{"compound": "an O vacancy near the interface of amorphous Al2O3 on amorphous SiO2", "system": "3.7 Å into the amorphous Al2O3 from interface 1, at a site bonded to 3 Al", "method": "TASK", "remark": "one site in one model; shallow levels aren't counted; includes a wider rearrangement of the stack; a lower structure may be missing", "stable charge with the Fermi level at the VBM of amorphous Al2O3 [e]": 2, "stable charge with the Fermi level at the CBM of amorphous Al2O3 [e]": 0.00}